First-principles data

compound & space group & functional & density of states within about 0.2 eV of the Fermi level [states/eV per atom] & mean Fermi velocity [10⁵ m/s] \\
\hline
Li2PtIn & F-43m & HSE12 & 0.286 & 11.14 \\